Computed values

Compound, Symmetry, Theory, Formation energy per atom [eV atom⁻¹]
CuAuCl4, C2/c, r2SCAN+rVV10, -0.58
Cs3NaAg2As2, Pm, r2SCAN+rVV10, -0.44
BaCu2(TeO3)2Cl2, P2_1, DFT-r2SCAN, -1.42
Eu3Os4Ge13, Pm-3n, DFT-r2SCAN, -0.24
PaPt2Al, P6_3/mmc, DFT-r2SCAN, -1.11
PaFeCoH6, P-6m2, DFT-r2SCAN, -0.20
Lu3Ge4, Cmcm, DFT-r2SCAN, -0.76
ZrSnCl6, R-3, r2SCAN+rVV10, -1.79
ordered CuIn1.5Ga0.5, P-4m2, DFT-r2SCAN, -0.06
Li4CoFe3(PO4)4, Pm, r2SCAN+U, -2.34
BaTiTeO6, P-31c, DFT-r2SCAN, -2.45
NaPb2PuO6, R3, DFT-r2SCAN, -1.89
FeP4O11, P-1, r2SCAN+U, -2.27
Ca3SiO4Cl2, P2_1/c, DFT-r2SCAN, -3.17
Rh(NH3)3Cl3, P21/m, r2SCAN+rVV10, -0.67
CsNaGeF6, Pbcm, DFT-r2SCAN, -2.97